| Formula | Symmetry | Case | Method | Remark | m_e* [m_0] |
|---|---|---|---|---|---|
| lead zirconium tin oxide Pb2ZrSnO6 | I4mm, tetragonal | - | DFT-PBEsol | - | 0.32 |
| Y2ScIn3N6 | C2 | +2.4% uniaxial strain along [001], other dimensions held | DFT (r2SCAN) | - | 0.18 |
| La4LuSc3O12 | P-1 | +1% uniaxial strain along [001] | DFT (r2SCAN) | - | 1.46 |
| AgNO3 | R-3c, rhombohedral | - | DFT (r2SCAN) | doubtful | 3.21 |
| ordered AlSe0.5S0.5 | P-6m2, hexagonal | - | PBE+D3(BJ) | doubtful: the k-points may have missed a band edge, or a crossing of bands | 0.81 |
| RbCaBr2I | Pmma, orthorhombic | +1.2% uniaxial strain along [001] | DFT (LDA) | - | 0.33 |
| Mn2AsPO6 | - | free-standing 2D crystal | DFT-PBEsol | not the ground state | 1.43 |
| Ba2CdGe2O7 | P-421m | - | DFT (r2SCAN) | - | 0.39 |